{"formula": "Y3Os gate on a-SiO2", "xc": "r2SCAN", "remark": "a learned potential made the glass", "effective work function [eV]": 3.156, "work function of the parted electrode [eV]": 2.805}
{"formula": "CdIr on amorphous HfSiO4", "xc": "r2SCAN", "remark": "a learned potential made the glass; this method failed a lab check: effective work function on HfO₂", "effective work function [eV]": 4.208}
{"formula": "crystalline AlNb gate on a-HfO2", "xc": "r2SCAN", "remark": "a learned potential made the glass; this method failed its lab check", "effective work function [eV]": 3.807}
{"formula": "crystalline RuTi on amorphous Al2O3 with 2 O/nm² between them", "xc": "r2SCAN", "remark": "a learned potential made the glass; this method failed its lab check", "effective work function [eV]": 4.160}
{"formula": "largely disordered LuTi gate on a-Al2O3, interfacial oxygen 4.5 nm⁻²", "xc": "r2SCAN", "remark": "a learned potential made the glass; this method failed its lab check", "effective work function [eV]": 3.212}
{"formula": "crystalline Mo3VC4 gate on a-HfO2", "xc": "r2SCAN", "remark": "a learned potential made the glass; this method failed its lab check", "effective work function [eV]": 4.484}
{"formula": "crystalline Mo3TiN4 gate on a-ZrO2, interfacial oxygen 2 nm⁻²", "xc": "r2SCAN", "remark": "a learned potential made the glass; this method failed its lab check", "effective work function [eV]": 4.315}
{"formula": "crystalline W gate on a-HfSiO4, interfacial oxygen 4.5 nm⁻²", "xc": "r2SCAN", "remark": "a learned potential made the glass; this method failed its lab check", "effective work function [eV]": 4.537}
{"formula": "HfOs gate on a-Al2O3", "xc": "r2SCAN", "remark": "a learned potential made the glass; this method failed a lab check: effective work function on HfO₂", "effective work function [eV]": 3.843}
{"formula": "crystalline W3HfC4 gate on a-HfO2, interfacial oxygen 2 nm⁻²", "xc": "r2SCAN", "remark": "a learned potential made the glass; this method failed its lab check", "effective work function [eV]": 4.847}
{"formula": "crystalline Tc gate on a-HfO2, interfacial oxygen 4.5 nm⁻²", "xc": "r2SCAN", "remark": "a learned potential made the glass; this method failed its lab check", "effective work function [eV]": 4.422}
{"formula": "crystalline MoVN2 on amorphous ZrO2 with 2 O/nm² between them", "xc": "r2SCAN", "remark": "a learned potential made the glass; this method failed its lab check", "effective work function [eV]": 4.325}
{"formula": "largely disordered BeZr gate on a-ZrO2, interfacial oxygen 4.5 nm⁻²", "xc": "r2SCAN", "remark": "a learned potential made the glass; this method failed its lab check", "effective work function [eV]": 3.543}
{"formula": "crystalline Ti3WN4 gate on a-ZrO2", "xc": "r2SCAN", "remark": "a learned potential made the glass; this method failed its lab check", "effective work function [eV]": 3.511}
{"formula": "largely disordered Mo3La gate on a-ZrO2, interfacial oxygen 7 nm⁻²", "xc": "r2SCAN", "remark": "a learned potential made the glass; this method failed its lab check", "effective work function [eV]": 3.750}
{"formula": "crystalline Ta3Zr gate on a-HfO2, interfacial oxygen 7 nm⁻²", "xc": "r2SCAN", "remark": "a learned potential made the glass; this method failed its lab check", "effective work function [eV]": 3.647}
{"formula": "Zr3Rh gate on a-ZrO2", "xc": "r2SCAN", "remark": "a learned potential made the glass; this method failed a lab check: effective work function on HfO₂", "effective work function [eV]": 3.760}
{"formula": "largely disordered BeTi gate on a-HfO2, interfacial oxygen 2 nm⁻²", "xc": "r2SCAN", "remark": "a learned potential made the glass; this method failed its lab check", "effective work function [eV]": 3.648}
{"formula": "Sc3Mo gate on a-SiO2", "xc": "r2SCAN", "remark": "a learned potential made the glass", "effective work function [eV]": 3.258, "work function of the parted electrode [eV]": 2.979, "unrelaxed work of separation [J/m²]": 3.384}
{"formula": "Sn3Tc on amorphous Al2O3", "xc": "r2SCAN", "remark": "a learned potential made the glass; this method failed a lab check: effective work function on HfO₂", "effective work function [eV]": 4.180}
{"formula": "crystalline Os3Ti gate on a-HfO2", "xc": "r2SCAN", "remark": "a learned potential made the glass; this method failed its lab check", "effective work function [eV]": 4.282}
{"formula": "crystalline TiN gate on a-HfSiO4", "xc": "r2SCAN", "remark": "a learned potential made the glass; this method failed its lab check", "effective work function [eV]": 3.816}
{"formula": "Ru3V gate on a-SiO2", "xc": "r2SCAN", "remark": "a learned potential made the glass", "effective work function [eV]": 4.291, "work function of the parted electrode [eV]": 4.292, "unrelaxed work of separation [J/m²]": 1.220}
{"formula": "crystalline NiW gate on a-Al2O3, interfacial oxygen 7 nm⁻²", "xc": "r2SCAN", "remark": "a learned potential made the glass; this method failed its lab check", "effective work function [eV]": 4.927}